Computed values

HSE06 run on silicon, carbon at an interstitial site (C_i), charge -1, spin 1/2, about Cs symmetry, nucleus: Si with 4 Si at 2.37 to 2.44 Å, 3.36 Å from the atom with the most spin (remark: the isotropic part lacks core polarization) finished: weakest principal silicon-29 hyperfine coupling = -56.4 MHz, ²⁹Si principal hyperfine coupling constant (intermediate in magnitude) = -62.4 MHz, largest-magnitude principal component of A(²⁹Si) = -65.4 MHz